Computed values

compound; symmetry; case; method; result
Ag3Ni; -; thin (111)-oriented layer, t ≈ 9 Å, outermost Ag atoms replaced with Cd; GGA-PBEsol; "mean distance to the nearest neighbour 2.709 Å; height between the outermost atoms 7.094 Å; distance from a replaced site to the nearest atom of the rest of the film 2.788 Å"
B2CNi2Y; I4/mmm; (100) facet, 7.1 Å thin film; GGA-PBE; "mean distance to the nearest neighbour 1.834 Å; distance between the film's outermost nuclei 5.512 Å; shortest distance between two atoms 1.456 Å"
CuPt-type AlInP2; -; (11-20) facet, 8.1 Å thin film; GGA-PBE; "mean distance to the nearest neighbour 2.405 Å; distance between the film's outermost nuclei 6.821 Å; shortest distance between two atoms 2.344 Å"
Na3ScCl6; P21/c; (010) surface, 7.2 Å film; GGA-PBE; "mean distance to the nearest neighbour 2.516 Å; distance between the film's outermost nuclei 7.564 Å; shortest distance between two atoms 2.360 Å"